Experiment gives HfO2 (amorphous) a band gap of 5.7 eV (electron energy loss spectroscopy). With GGA-PBEsol, we obtain for HfO2 (space group Pca21) a computed band gap of 4.34 eV.